Computed values

Crystal; System; Theory; Remark; Initial-state average ICOHP of the back bonds to Rh left unbroken, for surface Rh that gains 1 added N neighbors [eV]; Mean ICOHP of remaining rhodium–rhodium back bonds after the modification at surface Rh attached to 1 added N [eV]
Rh(111) surface carrying 12.1 adsorbed nitrogen atoms per nm², with no termination before adsorption; cell area 0.75 nm²; r²SCAN+rVV10; "a rebuilt layer, which a real surface needn't reach; from a provisional projection; r2SCAN+rVV10's magnetism here may be an artefact"; -1.22; -1.07